Calculated properties

Compound & Symmetry & Case & Method & Remark & Result \\
\hline
ferroelectric LiTaO3 & R3c & Pd on Ta's site & HSE & - & distance from the Pd atom to its nearest neighbour, O (charge -1) 1.96 Å; displacement of the Pd atom from the lattice site (charge -1) 0.10 Å; distance from the Pd atom to its nearest neighbour, O (charge -2) 2.00 Å; displacement of the Pd atom from the lattice site (charge -2) 0.11 Å; distance from the Pd atom to its nearest neighbour, O (charge -3) 2.15 Å; displacement of the Pd atom from the lattice site (charge -3) 0.13 Å \\
amorphous InGaZnO_x (In/Ga/Zn molar ratio 5/1/6) & - & Zn atom (neighbours O at 1.92, 1.95, 2.05 and 2.12 Å; nearest metal Zn at 2.80 Å; 2.23 Å from the defect) at interstitial H (charge +1; as a hydroxyl; nearest metals Zn at 2.2 Å, In at 2.5 Å, Zn at 2.5 Å, In at 2.5 Å and In at 2.6 Å) & HSE06 on r²SCAN geometries & such values missed their lab check; a learned potential made the glass & quadrupole coupling C_Q of ⁶⁷Zn 29.2 MHz; field-gradient asymmetry η 0.41 \\
baddeleyite-type HfO$_2$ & - & Cu$_{i}$-Al$_{Hf}$ complex, charge +1, spin 1/2, about C1 symmetry, nucleus: Cu with 5 O at 1.90 to 2.30 Å, 1 Al at 2.49 Å and 1 Hf at 2.69 Å, part of the defect and with the most spin & PBEsol on HSE06 geometries & transition-metal guests' couplings missed their lab check; much of the isotropic part may be the PAW potential's error; the orbital term is left out, and may be large & isotropic ⁶³Cu hyperfine coupling a -213 MHz \\
fluorinated ($\bar{1}$11) facet of m-HfO$_2$ carrying 18.3 F per square nanometre & - & reaction Hf* + 4 F* + 2 H2(g) → Hf vacancy + HfH2F2(g) + 2 HF(g) at a top Hf atom (originally bonded to 6 F; already out on the surface, 6.3 Å from its lattice site), rebuilt surface structure, A$_{cell}$ = 1.31 nm² & HSE06-D3(BJ)//r²SCAN+rVV10 & r2SCAN+rVV10 missed its lab check on which materials etch; the surface has many rebuilt forms, and lower ones may exist; the surface is metastable, as it has a lower form & overall reaction energy per atom removed 6.56 eV \\
[Zr(C$_6$H$_4$NO$_2$)(OH)(H$_2$O)$_5$]²⁺ complex in water & - & dodecahedral, singlet, ligand bound by 1 carboxyl O and 1 ring N; ligand, in any protonation state: picolinate & ωB97M-V/SMD//B3LYP-D4 with no outer waters & - & HOMO energy -10.157 eV; LUMO energy (may be a diffuse state) -0.133 eV; continuum solvation energy -973.2 kJ/mol; dipole moment (about the center of mass) 25.11 D \\
S substituting for Co at the coincidence interface of Si-terminated CoSi2(111) with N-terminated wurtzite AlN(000-1) & - & substitutional solute on the Co sublattice at 1.4 Å from the interfacial plane, 1.10 nm² per solute, 9:13 supercell matching, rotation 13.9°, in-plane strain in AlN of 0.7% and 0.7% & r²SCAN & not checked against measurements; an idealized interface, with no sites tried inside the AlN; the solute relaxes over 1 Å off that site & segregation energy from a substitutional site in bulk CoSi2 (negative if bound) -0.70 eV \\
the reaction Co(Me-amd)2* → Co(Me-amd)* + Me-amd* on Si-terminated CoSi2(111) precovered with 16.1 Si per nm² & - & 1.49 nm² cell, Me-amd: N,N'-dimethylacetamidinate & RPBE//rev-vdW-DF2 & the saddle has no imaginary mode on a rigid slab & activation barrier from the adsorbed reactant 0.56 eV; energy of the transition state relative to the gas-phase reactant -1.01 eV \\
surface-hydroxylated bixbyite-structured Y$_2$O$_3$(111) bearing 3.1 bridge-bonded OH per nm² & - & Cl atom (in Cl3Hf; bonded to Hf, and to Y of the surface; one of 2 alike) of reacted HfCl4 (split into Cl3Hf (on O and Y) and Cl (on Y)), at a coverage of 0.52/nm² & PBEsol ΔSCF on r²SCAN+rVV10 geometries & its lab check passed, but had no case like this; other products may be lower & core-level Cl 2p3/2 binding energy (from the vacuum level of the adsorbate-free surface, calibrated to one measured line) 202.16 eV \\
amorphous InGaO_x (In/Ga = 1/5) & - & Ga atom (bonded to 5 O; 3.53 Å from the defect) at an O vacancy (charge 0; the missing O was bonded to 1 In and 2 Ga; nearest metals In at 1.8 Å, Ga at 1.8 Å, Ga at 3.0 Å, Ga at 3.1 Å and Ga at 3.5 Å) & r²SCAN & not checked against measurements; a learned potential made the glass; with the core hole its sign may differ & initial-state Ga 1s binding-energy shift (relative to its element's mean in the defect-free film) -0.13 eV; initial-state Ga 1s binding-energy shift (relative to the same atom without the defect) -0.03 eV \\
gaseous MgCl(OiPr) & - & name: chloro(isopropoxo)magnesium & binary-encounter-Bethe (BEB) theory on Hartree-Fock orbitals with an ωB97M-V threshold & this method missed its lab check & peak total electron-impact ionization cross section 15.5 Å² \\
clean Ta(110) & - & ordered monolayer of the carboxylic acid C7H5F9O2 (R-COOH → RCOO* + ½ H2, R = 1H,1H,2H,2H-perfluorohexyl), molecular coverage 3.72 nm⁻², 2 per periodic cell & rev-vdW-DF2 & this kind of calculation missed its lab check; such changes were mostly too negative; a carboxylate has bent over, and binds through its carbon too & change in work function on coating 0.62 eV \\
nitrided SiO$_2$ on the 4H-SiC{0001} faces & - & C atom (bonded to 1 H at 1.11 Å and 3 Si at 1.87 to 1.93 Å; bonded to the added H; 0.9 Å into the 4H-SiC from the interface at the Si face (0001) of 4H-SiC) at interstitial H (charge +1; 2.0 Å into the 4H-SiC from the interface at the Si face (0001) of 4H-SiC) in a stack & PBEsol ΔSCF on HSE06 geometries & atoms' shifts narrowly missed their lab check; one small model of the interface & core-level C 1s binding-energy shift (relative to the mean line inside the 4H-SiC without the defect) 0.98 eV; initial-state part of the C 1s shift (relative to the mean line inside the 4H-SiC without the defect) 0.95 eV; final-state (screening) part of the C 1s shift (relative to the mean line inside the 4H-SiC without the defect) 0.03 eV \\
m-ZrO$_2$ & - & Nb$_{Zr}$-C$_{O}$ complex, q = -2, 4-coordinate O site, point group C1 & HSE06 at r²SCAN's lattice & - & bond length C-Nb (at the defect) 2.019 Å \\
α-Al$_2$O$_3$(0001) hydroxylated to 15.3 bridging OH/nm² & - & reaction O-H* + SiH3Me → O-SiH2Me* + H2 (first ligand exchange), in-plane supercell area of 1.37 nm² & HSE06-D3(BJ)//r²SCAN+rVV10 & - & calculated gap of the thin slab with its surface states (before the step) 5.65 eV; highest occupied level of the slab (before the step, relative to vacuum) -6.32 eV; lowest unoccupied level of the slab (before the step, relative to vacuum) -0.67 eV; calculated gap of the thin slab with its surface states (after the step, with any gaseous product gone) 5.76 eV; highest occupied level of the slab (after the step, with any gaseous product gone, relative to vacuum) -6.45 eV; lowest unoccupied level of the slab (after the step, with any gaseous product gone, relative to vacuum) -0.69 eV \\
α-cristobalite SiO$_2$(101) surface with 4.9 single silanol groups per nm² & - & band of the Si-O stretch of OH bonded to Si (the lower in wavenumber of 2 such; one mode per cell) at the reacting site after the step O-SiMe3* + SiH(NMe2)3 → O-SiH(NMe2)2* + SiMe3(NMe2) (earlier: SiMe3(NMe2) binds at O-H and loses NMe2 as HNMe2), in-plane cell area of 1.6 nm² & r²SCAN+rVV10 & such values missed their lab check in r2SCAN+rVV10; the product may have lower forms & harmonic wavenumber 913 cm-1; harmonic wavenumber with D in place of H 914 cm-1 \\
amorphous Ga2O3 & - & O vacancy with one H 3.4 Å away (charge 0; as H on metal; the missing O was bonded to 3 Ga; the metals nearest to the vacant site are Ga at 2.2 Å, Ga at 2.4 Å, Ga at 2.6 Å, Ga at 3.1 Å and Ga at 3.3 Å) & LAK on r²SCAN geometries & not checked against measurements; a learned potential made the glass; this form is never the stable one in HSE06 & standard deviation of the whole ESR pattern from In, Ga and H hyperfine splittings 184.0 mT; standard deviation of the whole ESR pattern from In, Ga and H hyperfine splittings (without the nucleus that adds most) 2.4 mT; participation ratio of the spin (as a share of a cell of about 180 atoms) 0.016 \\
tetragonal SrTiO$_3$ & - & Ru$_{Ti}$, N↑ − N↓ equivalent to 2 μB at q = 0 and 1 μB at q = -1 & HSE & depends on the cell's size; may include a distortion of the host itself & mass-weighted displacement ΔQ between the charge states (0/-1) 1.41 amu^½ Å; largest displacement of an atom between the charge states (0/-1) 0.10 Å \\
amorphous GaZnO_x (Ga/Zn = 1/5) & - & O atom (bonded to 4 Zn; 3.13 Å from the defect) at an O vacancy (charge +2; the missing O was bonded to 1 Ga and 3 Zn; nearest metals Zn at 2.3 Å, Zn at 2.4 Å, Zn at 2.5 Å, Ga at 3.1 Å and Zn at 3.4 Å) & HSE06 on r²SCAN geometries & such values missed their lab check; a learned potential made the glass; includes a lasting rearrangement of the glass; the sign means little, as η is near 1 & quadrupole coupling C_Q of ¹⁷O 1.46 MHz \\
Si$_2$H$_6$* dissociation to SiH$_3$SiH$_2$* + H* on the (112) face of Si-terminated tetragonal MoSi$_2$ carrying 2.4 (CH$_3$)$_3$CN per nm² & - & in-plane cell area 1.65 nm² & r²SCAN+rVV10//rev-vdW-DF2 & the same calculation in rev-vdW-DF2 missed its lab check on clean surfaces' barriers; the clean surface's cell may differ in width; it binds differently on the clean surface & energy of the transition state less that on the clean surface, both relative to the gas 0.36 eV \\
C & Fd$\bar{3}$m & Ir$_{C}$, q = -1, n$_{def}$ = 1 × 10²⁰ cm⁻³, no scattering by free carriers & HSE06 (partly with r²SCAN force constants) + T-matrix and Boltzmann transport & the same calculation in r2SCAN missed its lab check on dopants that give free carriers; from a small supercell, whose images affect the defect strongly; the force constants are rough & lattice thermal conductivity at 200 K 427 W/(m K); lattice thermal conductivity at 400 K 389 W/(m K); lattice thermal conductivity at 600 K 378 W/(m K) \\
a-Si$_3$N$_4$ surface at coverages of 4.3 nm⁻² for NH$_2$ and 4.3 nm⁻² for NH & - & etch step (*N)2SiF2 + HF(g) + H2O(g) → (*N)SiF3 + *NH + H2O(g) (HF breaking the Si-N back bond, with H2O as the proton's relay; once the site has reacted with 1 HF), Si center, neighbors before reaction F (1.59 Å), F (1.60 Å), N (1.71 Å) and N (1.73 Å), scission of the 1.71 Å bond, 1.16 nm² cell & HSE06-D3(BJ)//r²SCAN+rVV10 & not checked against measurements; a better way to the gas may need less; its edge-sharing tetrahedra may be unusually reactive; one patch of a glass that a learned potential made; one site of one small amorphous model; the surface is metastable, as it has a lower form & desorption energy of the gaseous product 0.41 eV \\
Si$_2$CN$_4$ & Aea2 & Ag$_{Si}$, chemical potentials referenced to the elemental phases & rev-vdW-DF2 with HSE06 band edges & not converged with the cell's size; not checked against measurements & formation energy with Fermi level in mid gap 7.16 eV; most stable charge with Fermi level in mid gap -2 e \\
initially bare rutile GeO2(110), after replacing 1.9 O per nm² by S & - & reaction O(surface) + 1/2 S2(g) → S(surface) + 1/2 O2(g), surface area of 1.07 nm² per cell & RPBE//r²SCAN+rVV10 & not checked against measurements; sensitive to the slab's thickness & mean reaction energy (from zero up to this coverage) 1.76 eV \\
the reaction CCHCC(O)CH2CH2CC* → CCCH2CH2CO* + CCHC* on Ir(100) & - & - & RPBE//rev-vdW-DF2 & - & activation barrier from the adsorbed reactant 1.01 eV \\